| formula | symmetry | case | theory | work function [eV] |
|---|---|---|---|---|
| HfZr4C4 | P-1 | (011) surface | DFT-r2SCAN | 2.90 |
| CaB2C6 | Cmmm | (001) surface | r²SCAN+rVV10 | 2.70 |